Calculated properties

GGA-PBEsol run on SiO2(101) (α-cristobalite, 4.9 single silanols/nm²), band of the bend of CH bonded to two C and Hf (mixed with the bend of OH bonded to Si; skeletal bend at CH bonded to two C and Hf; the 5th highest in wavenumber of 5 such; 9 modes per cell) at the reacting site after the step O-Hf(C5H5)2Cl* + H2O → O-Hf(C5H5)2(OH)* + HCl (earlier: HfCp2Cl2 binds at O-H and loses Cl as HCl), 1.6 nm² supercell (remark: not checked against measurements; another conformer than in r2SCAN+rVV10; the product may have lower forms; rough, from few k-points) finished: infrared band strength per cell, summed over the two in-plane axes = 830 km/mol
GGA-PBEsol run on hydroxylated m-HfO2(-111) with 2.3 terminal and 2.3 bridging OH groups per nm², band of the Hf-O stretch of OH bonded to Hf (mixed with the torsion of OH bonded to Hf; one mode per cell) at the reacting site before the step O-H* + GaEt3 → O-GaEt2* + C2H6, 1.3 nm² supercell (remark: not checked against measurements; rough, from few k-points) finished: infrared band strength per cell, summed over the two in-plane axes = 26 km/mol
GGA-PBEsol run on (2×1)-reconstructed Si(100) surface with each dimer capped by one OH and one H and all OH on the same side of the row, band of the bend of SiH bonded to three Si (2 modes per cell) at the reacting site after the step O-H* + O-HfCl3* → (O)2HfCl2* + HCl (earlier: HfCl4 binds at O-H and loses Cl as HCl), 1.2 nm² supercell (remark: not checked against measurements; the product may have lower forms; rough, from few k-points) finished: infrared band strength per cell, summed over the two in-plane axes = 550 km/mol
GGA-PBEsol run on β-phase Si3N4 (0001) surface with areal densities of 6.0 NH2/nm² and 6.0 NH/nm², band of the Si-N stretch of NH2 bonded to Si (mixed with the motion of the slab's own bonds; 4 modes per cell) at the reacting site before the step Ru(chd)(CO)3 → Ru(chd)(CO)2* + CO (chd = 1,3-cyclohexadiene), 1.5 nm² supercell (remark: not checked against measurements) finished: IIR per cell (E ⊥ surface) = 68 km/mol
GGA-PBEsol run on amorphous InGaZnO4 with 6.9 OH per nm², band of the bend of OH bonded to Ga (the lower in wavenumber of 2 such; one mode per cell) at the reacting site after the step O-GaMe2* + H2O → O-GaMe(OH)* + CH4 (earlier: GaMe3 binds at O-H and loses Me as CH4), 1.2 nm² cell (remark: not checked against measurements; one small patch, and a learned potential made the glass; the product may have lower forms; rough, from few k-points) finished: infrared band strength per cell, summed over the two in-plane axes = 120 km/mol